{"compound": "CoPtGa2O6", "space_group": "I212121", "method": "r2SCAN+U", "ρ [g/cm^3]": 7.42, "decomposition energy (negative if stable) [meV/atom]": 90}
{"compound": "Zn3Sn3P4", "space_group": "P-1", "method": "r2SCAN+rVV10", "ρ [g/cm^3]": 4.80, "decomposition energy (negative if stable) [meV/atom]": 20, "cohesive energy E_c [eV/atom]": 3.17}
{"compound": "Pd3SnO5", "space_group": "Cmmm", "method": "r2SCAN+rVV10", "ρ [g/cm^3]": 7.59, "decomposition energy (negative if stable) [meV/atom]": 146, "cohesive energy E_c [eV/atom]": 4.36, "total DOS at the Fermi energy [per eV per atom]": 0.10}
{"compound": "PdTiO4", "space_group": "I41md", "system": "spin-unpolarized", "method": "r²SCAN", "ρ [g/cm^3]": 5.72, "cohesive energy E_c [eV/atom]": 5.22}
{"compound": "Rh(NO2)3", "space_group": "P63", "method": "r²SCAN", "ρ [g/cm^3]": 2.79, "decomposition energy (negative if stable) [meV/atom]": 20, "cohesive energy E_c [eV/atom]": 4.04}
{"compound": "PtSc2ZrO6", "space_group": "Cm", "method": "r²SCAN", "ρ [g/cm^3]": 6.52, "cohesive energy E_c [eV/atom]": 6.74}
{"compound": "MoAgSi2", "space_group": "P4/nmm", "method": "r²SCAN", "ρ [g/cm^3]": 7.30, "decomposition energy (negative if stable) [meV/atom]": 247, "cohesive energy E_c [eV/atom]": 4.57, "total DOS at the Fermi energy [per eV per atom]": 0.53}
{"compound": "NiCoSe4", "space_group": "P2/m", "method": "r²SCAN", "ρ [g/cm^3]": 6.65, "decomposition energy (negative if stable) [meV/atom]": 16, "total DOS at the Fermi energy [per eV per atom]": 0.23}